First-principles data

Calculations on PbSi3Ge4 (P3m1, trigonal) with PET-OMAD-S (machine-learned potential) yield an isotropic shear modulus μ (Hill approximation) of 33.35 GPa, a modulus of elasticity (Hill average) of 85.17 GPa, a C11 of 111.4 GPa, a C12 of 43.31 GPa, a C13 of 32.21 GPa and a C33 of 134.6 GPa.